| crystal | space group | functional | N(E) within ~0.2 eV of E_F [states/eV per atom] |
|---|---|---|---|
| Y4N3 | R-3m | r2SCAN | 0.236 |